Calculated properties

PBEsol gives a free-standing 2D crystal of Hf2S3Se a calculated VBM–CBM gap of 0.9 eV.
optB88-vdW predicts that a neutral hydrogen interstitial (H_i) in AgCu3O2 [R-3m] (24-atom cell, from the pure elements) (remark: doubtful: it includes the strain energy of another functional's geometry) has a defect formation enthalpy ΔH_f of 0.9 eV.
LDA gives HfSeS [C2/m] (remark: doubtful: it includes the strain energy of another functional's geometry) a ΔH_mix relative to HfS2 (P-3m1) and HfSe2 (P-3m1) of -0.471 meV atom⁻¹.
LDA predicts that a (110) slab of cubic zirconium carbide (8.3 Å film) has a calculated VBM–CBM gap of 0.0 eV.
MACE-MPA-0 (machine-learned potential) gives cadmium on the indium site (Cd_In) (site 3 of 6) in As2In3Sb [Pm] (1 in 12) a substitution energy of 0.0 eV.
LDA gives a neutral sulfur monovacancy (V_S) (next to 3 Mo) in MoS4Ti [P-6m2] (24-atom cell) an electronic density of states near the Fermi level (within about 0.4 eV) of 0.330 states/eV per atom.
LDA predicts that nitrogen on the oxygen site (N_O) (site 5 of 5) in GeIn2O7Si [Cm] (1 in 21) has a net spin magnetization integrated over the cell of 1 μB and a highest spin moment of any atom of 0.859 μB.
PBE gives a (101) slab of LaSbTe [P4/nmm] (7.9 Å film) (remark: doubtful: it includes the strain energy of another functional's geometry) a specific surface energy of 0.5 J/m2.